[DFT-PBEsol] Lu2SO2 [Ima2, No. 46] (remark: doubtful: the cell and its end members may not have kept one structure): mixing enthalpy with respect to R-3c Lu2S3 and R-3c Lu2O3 = 33.15 meV per atom